DFT results

- Ca₄As₂BrI [R-3m, rhombohedral], under +4.5% shear between [11-20] and [1-100]: r2SCAN0 computed minimum direct band gap 3.214 eV
- BaHfIrAl [F-43m, cubic]: HSE03 computed minimum direct band gap 1.028 eV, hole conductivity effective mass (directional harmonic mean) 0.174 m_e
- Na2ZnGeTe4 [I-4]: hybrid DFT (HSE06) computed minimum direct band gap 2.079 eV, hole conductivity effective mass (directional harmonic mean) 0.423 m_e
- YK₂BiSeS₃ [Pm, monoclinic]: hybrid DFT (HSE06) computed minimum direct band gap 2.886 eV